DFT results

r²SCAN+rVV10 gives a surface N atom (bonded to 2 Si, and to C of the adsorbate; 0.3 Å below the adsorbate-free surface's top heavy atom; one of 2 alike) beside intact adsorbed hexafluoroacetylacetone (enol) on bare (0001) β-Si3N4 (0.67 nm⁻² coverage) (remark: the surface is metastable, as it has a lower form; at best metastable, as a reacted form is lower) a d_min(N–Si) of 1.71 Å, a N-Si bond length (max) of 1.72 Å and a surface–adsorbate N–C bond length of 1.45 Å.